Calculated properties

V_O complex with 2 N replacing 2 neighboring O, near the a-HfO2/a-In2O3 interface, 0.0 Å into the amorphous HfO2 from interface 1 by TASK (remark: one site in one model; the defect moves or rebonds away from this site; includes a wider rearrangement of the stack; an unsure charge correction; the same calculation in HSE06 missed its lab check) → (+4/+3) charge transition level above the a-In2O3 VBM 0.89 eV